First-principles data

crystal  symmetry  case  theory  WF [eV]
Ir4NiRh4  -  (110)-oriented slab, thickness ≈ 11 Å, indices referred to the ordered cell, Pd substituted for the outermost Ir  GGA-PBEsol  5.1
Pt5In  Cmmm  (010) surface, 11.9 Å film  r²SCAN+D3(BJ)+SOC  5.5
(001)-oriented IrV11 surface  Immm  12.5 Å thick  OFR2  4.8
(100)-oriented PtRh2Ru surface  I4/mmm  5.7 Å thick  DFT-LDA  5.2
(11-20)-oriented Co2Fe2Ni surface  R3m  7.4 Å thick  HSE12s  3.9
RhNiAl2  Fm-3m  (110) surface, 8.3 Å film  HSE06 hybrid DFT  5.0
(110)-oriented PdRh5 surface  P4/mmm  7.6 Å thick  GGA-PBEsol  5.2
nickel monoselenide  P-3m1  2D slab, 2-layer-thick film  rVV10  4.8
(110)-oriented Ca2LaY surface  P4mm  10.5 Å thick  r2SCAN meta-GGA  2.8
(110)-oriented GaInScZr surface  P4mm  8.7 Å thick  GGA-PBEsol  3.8
Mo2Ti3  -  (0001)-oriented slab, slab thickness ca. 9 Å, Miller indices {111} in the underlying cubic lattice, Nb substitution at the outermost Ti positions  MS0  3.7
(11-20)-oriented CrFrSe2 surface  R-3m  5.8 Å thick  r2SCAN meta-GGA  3.2